formula & symmetry & method & coefficient of linear thermal expansion parallel to c at 300 K (machine learning force field) [ppm/K] \\
\hline
Mg4Ir7Ge6 & Im-3m & a learned potential, quasi-harmonic to first order, on a structure that the potential relaxed and DFT didn't & 9.3 \\
Rh3In3Ge4 & Im-3m & a learned potential, quasi-harmonic to first order, on a structure that the potential relaxed and DFT didn't & 10.4 \\
Zr$_5$Os$_3$H & P6$_3$/mcm & a learned potential, quasi-harmonic to first order, on a structure that the potential relaxed and DFT didn't & 6.4 \\
Zr3Ti2Ir3H & P63/mcm & a learned potential, quasi-harmonic to first order, on a structure that the potential relaxed and DFT didn't & 6.3 \\
MgNb$_2$Ni$_3$P$_3$ & Pnma & a learned potential, quasi-harmonic to first order, on a structure that the potential relaxed and DFT didn't & 9.3 \\
Mg$_5$Rh$_6$Sb$_6$ & Im$\bar{3}$m & a learned potential, quasi-harmonic to first order, on a structure that the potential relaxed and DFT didn't & 12.6 \\